Computed values

We ran rev-vdW-DF2//r2SCAN+rVV10 on a neutral Al atom on Ga's site in clean (110)-oriented GaP surface (1.25 nm² surface cell) (remark: r2SCAN+rVV10 missed its lab check) and found that its ΔE_seg(L6→L1, the top layer), negative for favourable segregation is 0.23 eV, its segregation energy, 6th atomic layer → 2nd atomic layer (negative = favourable) is -0.02 eV, its E(layer 3) − E(layer 6) is 0.01 eV and its segregation energy to the 4th atomic layer from the 6th (negative = energetically favored) is 0.00 eV.
We ran r2SCAN with semicore states on an In atom (bonded to 5 O at 2.06 to 2.24 Å) (the lower in coupling of 2 such) in amorphous indium gallium oxide with an atomic In:Ga ratio of 2:1 (no defects, quench #4) (remark: such values missed their lab check, which had only other elements; a learned potential made the glass) and found that its C_Q(¹¹⁵In) is -208 MHz.
When an In atom (bonded to 5 O at 2.03 to 2.26 Å) in amorphous indium gallium zinc oxide with an atomic ratio of In:Ga:Zn = 10:1:1 (no defects, quench #5) is calculated with LAK on r2SCAN geometries (remark: such values missed their lab check, which had only other elements; a learned potential made the glass), the C_Q(¹¹⁵In) is 237 MHz.
We ran r2SCAN with semicore states on an In atom (bonded to 6 O at 2.10 to 2.32 Å) in amorphous In-Zn oxide (In:Zn = 1:1) (defect-free, quenched sample 5) (remark: such values missed their lab check, which had only other elements; a learned potential made the glass) and found that its C_Q(¹¹⁵In) is 172 MHz.
We ran PBEsol on r2SCAN geometries on Cd on Al's site in NiAl (space group Pm-3m) (remark: not checked against measurements) and found that its defect formation energy of dissolved Cd, chemical potentials fixed by bulk Cd and bulk Al is 1.68 eV.
We ran RPBE on an ordered alloy formed by replacing 1 out of every 16 Cu atoms with Ca in Cu (space group No. 225) (neutral Cu15Ca cell of space group Im-3m, uniaxial tension along [110], other stress components relaxed) and found that its true tensile stress at 1% strain is 0.83 GPa, its true tensile stress at 2.5% strain is 1.70 GPa, its true tensile stress at 5% strain is 2.39 GPa, its true tensile stress at 6.2% strain is 2.50 GPa, its true tensile stress at 7.5% strain is 2.43 GPa and its true tensile stress at 10% strain is 1.87 GPa.
We ran r2SCAN with HSE06 band edges on interstitial As in HfSiO4 (space group I41/amd) (remark: a lower state may be missing; an unsure finite-size correction; such peaks were too low in GaN) and found that its luminescence band maximum for radiative capture of a hole by the defect with charge +2 is 1.45 eV.
When the band of the antisymmetric deformation of CH3 bonded to N (mixed with the antisymmetric deformation of CH3 bonded to C; scissor of CH2 bonded to C and N; 7 modes per cell) at the reacting site after the step Hf(NEtMe)4 → Hf(NEtMe)3* + NEtMe* on unpassivated Ge(100) reconstructed into asymmetric dimers with p(2×2) periodicity (cell area 1.3 nm²) is calculated with rev-vdW-DF2 (remark: the product may have lower forms), the intensity-weighted band center in the harmonic approximation is 1428 cm^-1.
We ran ωB97X-D3(BJ) on the gas-phase oxidative addition Mo(EtCp)2 + CH3CH2I → Mo(C2H5)(EtCp)2I and found that its entropy of reaction at 298 K and 1 bar is -213.5 J/(mol K) and its zero-point energy difference (products minus reactants) is 14.6 kJ/mol.
When a pair made of carbon replacing nitrogen and hydrogen in an interstitial position in cubic BN (charge -1, spin 1/2, about Cs symmetry, nucleus: N with 1 H at 1.04 Å and 3 B at 1.53 Å, 2.38 Å from the atom with the most spin) is calculated with DFT-HSE06 (remark: this charge is never the stable one), the principal component of A(¹⁴N) with the smallest absolute value is 34.8 MHz, the ¹⁴N A-tensor eigenvalue of intermediate magnitude is 34.8 MHz, the ¹⁴N hyperfine A-tensor eigenvalue with the largest absolute value is 45.5 MHz and the part of the ¹⁴N hyperfine constant a_iso due to core-electron spin polarization is -2.92 MHz.
We ran ωB97M-V without VV10//ωB97X-D3(BJ) on gaseous AsMe2(SiMe3) (name: dimethyl(trimethylsilyl)arsine) (remark: not checked against measurements) and found that its mean static electronic polarizability ⟨α⟩ is 18.6 Å3.
We ran rev-vdW-DF2 on Bi-for-Mo substitution in a freestanding 2H-phase MoTe2 monolayer (remark: such values missed their lab check) and found that its transition level ε(+1/0) measured from the VBM is 0.00 eV, its transition level ε(+1/0) measured down from the CBM is 1.11 eV, its (+1/0) charge transition level relative to the vacuum level is -5.08 eV, its transition level ε(0/-1) measured from the VBM is 0.61 eV, its transition level ε(0/-1) measured down from the CBM is 0.50 eV and its (0/-1) charge transition level relative to the vacuum level is -4.47 eV.
When the reaction N-SiI3* + NH3 → N-SiI2(NH2)* + HI (co-reactant's ligand exchange; following N-H* + SiI4 → N-SiI3* + HI; the grafted Si is bonded to one NH of the surface) on β-Si3N4(0001) with 6.0 NH2 and 6.0 NH per nm² (1.50 nm² cell) is calculated with HSE06-D3(BJ)//r2SCAN+rVV10 with a ωB97M-V cluster correction (remark: not checked against measurements), the pre-reaction adsorption energy (negative = energetically favorable) is -0.41 eV, the energy of the separated products relative to the separated reactants is 0.16 eV, the net energy change for adsorption plus surface reaction, starting from separated reactants and excluding product desorption is -0.18 eV and the ΔE for desorption of the volatile product is 0.34 eV.
When an O atom (of a hydroxyl; neighbours Ga at 1.96 Å (which has 5 O), Ga at 2.09 Å (5 O), In at 2.19 Å (6 O); H at 0.989 Å; 0.99 Å from the defect) at interstitial H (charge +1; as a hydroxyl; nearest metals Ga at 2.6 Å, Ga at 2.6 Å, In at 2.7 Å, Zn at 2.8 Å and Ga at 2.8 Å) in amorphous In-Ga-Zn oxide (In:Ga:Zn = 2:3:1) (1 eV broadening, energy scale calibrated to ZnO's measured peak) is calculated with r2SCAN with a full core hole (remark: not checked against measurements; a learned potential made the glass; includes a lasting rearrangement of the glass), the O K-edge XANES peak height (absolute cross section, peak 1 of 3) is 1.01 Mb, the σ_abs at O K-edge peak 2 of 3 is 0.99 Mb and the oxygen K-edge X-ray absorption cross section at peak 3 of 3 is 1.14 Mb.
When a single chlorine adatom on a bare TiC(100) surface is calculated with rev-vdW-DF2 (remark: the same calculation in r2SCAN+rVV10 missed its lab check on barriers), the ΔE_hop, easy direction is 0.184 eV.
When the reaction Ru(Me-amd)2(CO)2* → Ru(Me-amd)(CO)2* + Me-amd* on Ru(10-15) precovered with 5.9 Si per nm² (1.69 nm² cell, Me-amd: N,N'-dimethylacetamidinate) is calculated with RPBE//rev-vdW-DF2, the apparent activation barrier, referenced to the gas-phase reactant is 0.06 eV and the transition-state destabilization relative to the clean surface, both energies referenced to the gas (positive = less stable) is 1.90 eV.
We ran HSE06 on r2SCAN geometries on Sn-substituted InSb (F-43m, 3.12% Sn occupancy on the Sb site, 4.5×10²⁰ cm⁻³) (periodically arranged neutral impurities, cell dimensions from r2SCAN+rVV10 for the undoped crystal, no spin-orbit interaction) (remark: not checked against measurements) and found that its Ω_cell × rms hole–dopant matrix element M_kk′ for k and k′ 0.48 Å⁻¹ apart at 0.25 eV from the band edge is 93 eV Å³.
When a pair made of lanthanum replacing zirconium and nitrogen replacing oxygen in HfZrO4 (space group No. 7) (polar o-phase, (001) planes stacked Hf/Zr/Hf/Zr, q = +2, O site with 2 × d(Hf–O) of 2.04–2.13 Å and 1 × d(Zr–O) of 2.17 Å) is calculated with DFT-r2SCAN (remark: such values missed their lab check), the O 1s XPS binding energy shift from the pristine host (initial-state approximation, one atom 2.2 Å away from the defect center) is 2.65 eV, the O 1s XPS binding energy shift from the pristine host (initial-state approximation, one atom 2.4 Å away from the defect center) is 0.38 eV, the O 1s XPS binding energy shift from the pristine host (initial-state approximation, one atom 2.5 Å away from the defect center) is 0.60 eV, the O 1s XPS binding energy shift from the pristine host (initial-state approximation, one atom 2.7 Å away from the defect center) is 0.02 eV, the initial-state ΔE_B(O 1s), defective minus perfect crystal, for a single atom 2.8 Å from the defect centre (lower signed value of 2 site types there) is 0.00 eV and the O 1s BE(defective) − BE(pristine), initial state only, single atom, higher-valued of 2 kinds of site at 2.8 Å from the defect centre is 2.57 eV.
We ran DFT-HSE06 on N on O's site next to Nb on Zr's site in monoclinic ZrO2 (space group P21/c) (in its lowest form at each charge) (remark: the supercell may bias an open shell's anisotropy; not checked against measurements) and found that its formation energy relative to the unstrained crystal at -1.5% hydrostatic volume strain, charge -1, Fermi energy at the valence band edge is 13 meV, its formation energy relative to the unstrained crystal at +1.5% hydrostatic volume strain, charge -1, Fermi energy at the valence band edge is 15 meV, its ΔE_form (-2% biaxial strain, (001) plane, q = -1, E_F at VBM) is 80 meV, its ΔE_form (+2% biaxial strain, (001) plane, q = -1, E_F at VBM) is -18 meV, its formation energy change ΔE_form at the VBM for defect charge -1 (uniaxial stress ∥ [100], -1% strain) is 32 meV and its formation energy change ΔE_form at the VBM for defect charge -1 (uniaxial stress ∥ [100], +1% strain) is -26 meV.
We ran rev-vdW-DF2 with HSE06 band edges on Re on Zr's site in ZrSiO4 (space group I41/amd) (with the pure elements as reservoirs) (remark: not checked against measurements) and found that its energy of defect formation with the Fermi level at the gap centre is 9.35 eV and its stable charge state q at midgap E_F is 1 e.
We ran PBE0-D3(BJ)//ωB97X-D3(BJ) on the gas-phase dissociative ionization e⁻ + Cr(CO)5(PH3) → Cr(CO)5 + PH3⁺ + 2 e⁻ (remark: not checked against measurements) and found that its thermochemical onset at 0 K is 11.31 eV.
We ran DFT-r2SCAN on an O atom (neighbours Zn at 1.89 Å (which has 4 O), Ga at 1.95 Å (5 O), In at 2.14 Å (5 O); 2.35 Å from the defect) at interstitial H (charge -1; as H on metal; nearest metals Zn at 1.6 Å, In at 2.0 Å, Zn at 2.4 Å, Zn at 2.6 Å and Zn at 3.2 Å) in amorphous indium gallium zinc oxide with an atomic ratio of In:Ga:Zn = 5:1:6 (remark: not checked against measurements; a learned potential made the glass; usually not the lowest form at this charge; includes a lasting rearrangement of the glass; without the cell's charged background, about 0.2 eV higher per unit of positive charge; with the core hole its sign may differ) and found that its initial-state O 1s core-level binding energy shift relative to the O average in the defect-free film is -0.73 eV and its initial-state ΔBE(O 1s) vs. the same atom without the defect is -1.16 eV.
We ran DFT-HSE06 on a pair made of substitutional zinc and nickel in an interstitial position in diamond cubic Si (charge 0, spin 1, about C3v symmetry, nucleus: Si with 3 Si at 2.34 to 2.36 Å, 1 Ni at 2.49 Å and 1 Zn at 2.51 Å, 2.49 Å from the atom with the most spin, mean of 3 alike) (remark: the ground state is unsure) and found that its spin-up minus spin-down electron count in the atom's Voronoi cell is 0.139 electrons, its s-orbital spin population in the atom's PAW sphere is 0.010 electrons and its N_p↑ − N_p↓ in the atom's PAW sphere is 0.054 electrons.
When a surface O atom (bonded to 2 Sn, and to Ga of the adsorbate; 0.7 Å below the adsorbate-free surface's top heavy atom) beside the adsorbed product of the step O-GaEt2* + H2O → O-GaEt(OH)* + C2H6 (earlier: GaEt3 binds at O-H and loses Et as C2H6) on hydroxylated rutile SnO2(110) with 4.7 terminal and 4.7 bridging OH per nm² (adsorption density 0.78 nm⁻²) is calculated with HSE06 ΔSCF on r2SCAN+rVV10 geometries (remark: its lab check passed, but had no case like this; the product may have lower forms), the O 1s core ionization energy (relative to the vacuum level of the surface with no adsorbate, calibrated using one experimental peak) is 536.14 eV and the O 1s chemical shift referenced to the substrate's own O 1s line is 0.11 eV.